- HgCdC4N4S4 (space group I-4, tetragonal): r2SCAN+SOC ΔEf 0.11 eV per atom